| compound | symmetry | case | method | remark | result | expt. |
|---|---|---|---|---|---|---|
| LiGa3 | #136 | - | r2SCAN meta-GGA | - | volume 17.4 Å^3/atom | - |
| ZnCr3Ge3Ta5N16 | #1 | - | a learned potential, harmonic, on a structure that the potential relaxed and DFT didn't | - | lowest zone-center optical phonon frequency (MLIP, imaginary shown as negative) 62 cm⁻¹; ω_max(Γ) (MLIP, no LO-TO splitting) 844 cm⁻¹; lowest phonon frequency at cell-doubling wavevectors from a machine-learning potential (negative if imaginary) 48 cm⁻¹; wavenumber of the largest imaginary mode from a machine-learned force field (written as negative, 0 if absent) 0 cm⁻¹; upper limit of the phonon spectrum predicted by an ML potential 844 cm⁻¹; ⟨ω_ph⟩ (ML potential) 414 cm⁻¹ | - |
| NdCoSb2 | #129 | - | r2SCAN meta-GGA | - | volume 23.7 Å^3/atom | - |
| Zn2VN3 | #44 | temperature: 300 | r2SCAN meta-GGA | - | highest principal lattice thermal conductivity (LTC) at 300 K from an r2SCAN phonon BTE calculation 43.13 W/m-K; r2SCAN-BTE orientationally averaged lattice thermal conductivity at 300 K in the isotopically pure limit 38.74 W/m-K; Γ_4ph/Γ_total of heat-carrying phonons at 300 K (r2SCAN, BTE) 6.6 %; MFP below which phonons contribute 50% of κ_lat at 300 K (r²SCAN, BTE) 240.7 nm; r2SCAN-BTE κ_l ∥ a at 300 K 43.13 W/m-K; lattice contribution to the thermal conductivity along b at 300 K (Boltzmann transport, r2SCAN meta-GGA) 33.54 W/m-K | - |
| AuAlO2 | #166 | temperature: 300 | Boltzmann equation in r²SCAN | - | r2SCAN BTE lattice thermal conductivity at 300 K, averaged over x, y and z 38.98 W/m-K; minimum over directions of the lattice thermal conductivity κ_l at 300 K from r2SCAN Boltzmann transport 35.30 W/m-K; max/min LTC anisotropy at 300 K (DFT-r2SCAN + BTE) 1.16; r2SCAN Boltzmann-equation mean phonon linewidth relative to frequency at 300 K 0.80 %; relative coherence contribution to the lattice thermal conductivity at 300 K (BTE, r2SCAN) 0.39 % | - |
| Cu15Zn8GeS24 | #156 | - | r2SCAN meta-GGA | - | bulk modulus B 84 GPa | - |
| In7AlP8 | #216 | - | full matrix elements in PBEsol, on HSE06's bands | - | full-matrix-element hole mobility 150 cm² V⁻¹ s⁻¹ | - |
| Li5MgAlSi | #160 | - | r2SCAN meta-GGA | - | total magnetic moment per atom 0.00 μB per atom | - |
| NiAs-type AlP | P63/mmc | - | r2SCAN meta-GGA | - | bulk modulus B 114 GPa | AlP (F-43m): bulk modulus = 95 GPa |
| Cs8Cd9Te15 | #8 | gap: HSE06, wavelength: 589, thickness: 500 | r²SCAN+rVV10 with independent particles and HSE06's gap, where absorption reaches 1 per μm | by direct transitions alone, 0.20 eV above the indirect gap | absorption onset (α = 1 μm⁻¹) 1.21 eV | - |
| perovskite BiInO3 | #33 | - | HSE06 with spin-orbit coupling | - | HSE06+SOC band gap 3.75 eV; VBM spin splitting (HSE06) 0.000 meV; linear-in-k spin-splitting parameter of the valence band edge from HSE06 0.02 eV Å; proportion of Rashba-type spin texture at the VB edge calculated with HSE06 0.00 %; CBM spin splitting (HSE06) 38 meV; valley splitting at the valence band maximum (HSE06) 0.000 meV | - |
| Tb2MnVO8 | I-4m2 | - | r2SCAN meta-GGA | - | ΔE_f -2.99 eV/atom | - |
| AcHO | #129 | - | r2SCAN meta-GGA | - | volume 18.1 Å^3/atom | - |
| LaYCS | #160 | - | HSE06 hybrid DFT | - | theoretical electronic band gap 0.74 eV | - |
| MgHgIn2 | #123 | - | r²SCAN+rVV10 | - | degree of current spin polarization (negative when minority-spin dominated) 0.00 %; root mean square Fermi velocity 13.95 10⁵ m/s; lowest plasma frequency ω_p along any direction 9.35 eV; ρ × λ 8.0 10⁻¹⁶ Ω m²; resistivity × electron MFP, best axis 7.9 10⁻¹⁶ Ω m²; resistivity times electron mean free path along the axis where the product is largest 8.3 10⁻¹⁶ Ω m² | - |
| Zn2Ni3O8 | #12 | - | r²SCAN's bands fitted to HSE06's (with spin-orbit coupling) | - | band gap (+) or band overlap (−) of the band structure used, in HSE06 with SOC 2.32 eV | - |
| CaSn(CO3)2 | #148 | - | HSE06, of the electrons alone, at long wavelengths | - | Δn 0.237; optical index n 1.789 | - |
| MoCrC2 | P-6m2 | - | r2SCAN meta-GGA | - | volume 9.3 Å^3/atom | - |
| SrSnSe2 | #166 | - | HSE06 with spin-orbit coupling where it matters, averaged at 300 K | - | direction-averaged hole mass from HSE06 0.37 m_0 | - |
| PdPt3Se4 | #84 | - | HSE06 hybrid DFT | - | theoretical minimum direct energy gap 1.16 eV | - |
| Cu3ZnTe4 | I-42m | - | r2SCAN meta-GGA | - | total magnetic moment per atom 0.00 μB per atom | - |
| InGaF6 | #201 | - | DD-r²SCANH with spin-orbit coupling | - | energy by which the lowest direct gap exceeds the band gap with the DD-r2SCANH functional 0.00 eV | - |
| orthorhombic perovskite ScVO3 | - | - | HSE06 hybrid DFT | - | theoretical minimum direct energy gap 2.77 eV; ρ_calc 4.66 g/cm3; formation energy with respect to competing phases 49 meV/atom | - |
| Cr3TcB8 | #6 | - | DFT (PBEsol) | - | modulus of rigidity (G) 237 GPa; E-modulus 565 GPa | - |
| TiGeVO6 | #102 | gap: HSE06, wavelength: 193, period: 100, width: 27, height: 150 | r²SCAN+U with the gap of HSE06, with independent particles | - | refractive index n of the film at 193 nm 2.19; k_film(193 nm) 1.21 | - |
| ZrSnO3 | #160 | - | r2SCAN meta-GGA | - | volume 14.7 Å^3/atom | - |
| AgO2(111) surface | #136 | - | r2SCAN meta-GGA | - | specific surface energy 0.39 J/m^2 | - |
| CdIr2Te4 | #227 | temperature: 300, grain: 50 | HSE06 hybrid DFT | - | κ_L along c at 300 K (HSE06, phonon BTE) 12.68 W/m-K; HSE06 lattice thermal conductivity for 50 nm grains normalized to the bulk value at 300 K 26 % | - |
| WMoO4 | I41md | - | r²SCAN+U | - | ρ_calc 8.10 g/cm3; formation energy with respect to competing phases 34 meV/atom | - |
| PtVO4 | #109 | - | r²SCAN+U | - | total magnetic moment per atom 0.00 μB per atom | - |
| MnOsAl3 | #107 | - | r2SCAN meta-GGA | - | ρ_calc 7.80 g/cm3; formation energy with respect to competing phases 118 meV/atom; atomization energy per atom 4.82 eV/atom; DOS at E_F 0.39 per eV per atom | - |
| Lu2MgAu2Se5 | #156 | - | HSEsol | - | theoretical minimum direct energy gap 2.64 eV; theoretical band gap including spin-orbit coupling 2.27 eV; ρ_calc 6.93 g/cm3; formation energy with respect to competing phases 64 meV/atom | - |